InGaZnO$_{4}$ (amorphous, low density, 5.53 g/cm³), Zn atom (bonded to 4 O; to 5 O without the defect; 3.45 Å from the defect) at interstitial H (charge -1; as H on metal; nearest metals Zn at 1.7 Å, Zn at 1.7 Å, Ga at 3.3 Å, Zn at 3.5 Å and In at 3.7 Å) | r2SCAN (remark: not checked against measurements; a learned potential made the glass; usually not the lowest form at this charge; without the cell's charged background, about 0.2 eV higher per unit of positive charge; with the core hole its sign may differ) | initial-state contribution to the Zn 1s binding energy shift from the average over Zn atoms in the defect-free film: 0.03 eV | initial-state Zn 1s core-level shift (CLS) from the same atom's binding energy in the pristine structure: 0.03 eV